Calculated properties

Formula & Symmetry & Case & Method & WF [eV] \\
\hline
Pd₈Sn₂As(102) slab & P4/mmm & - & r²SCAN & 4.3 \\
Pt2Al & Pnma & (013) surface & r²SCAN & 5.1 \\
Ta₂NiS₄(0001) slab & P-3m1 & - & r2SCAN+rVV10 & 5.8 \\
CuPtSbS₂(101) slab & Pnma & - & r2SCAN+rVV10 & 5.4 \\
Ti3VMo & C2/m & (11-3) surface & r²SCAN & 4.3 \\
La4Mg & I4/mmm & (105) surface & r²SCAN & 3.2 \\
BaLaO(102) slab & P4/nmm & - & r2SCAN+rVV10 & 2.5 \\
La₂Pd₄Al₃(131) slab & Cmce & - & PBEsol & 3.8 \\
Pt7Cu & Fm-3m & (110) surface & r²SCAN & 5.3 \\
Nb₅Ge(131) slab & Cmmm & - & r²SCAN & 4.5 \\
Ni2TiAl & Fm-3m & (110) surface, no spin & r²SCAN & 4.3 \\
LaOs₂As₂(100) slab & P4/nmm & - & r2SCAN+rVV10 & 4.0 \\